Computed values

crystal; case; functional; calculated Eg (at the transition state) [eV]
HfO2:(Y,Ta) in the polar Pca2₁ phase, on 6.25% and 6.25% of cation sites respectively; (001) film at 0% biaxial strain, one quasi-random Hf28Y2Ta2O64 cell, uniform polarization reversal with the polar and spacer layers swapping roles; HSE06 on r2SCAN+rVV10 geometries; 5.57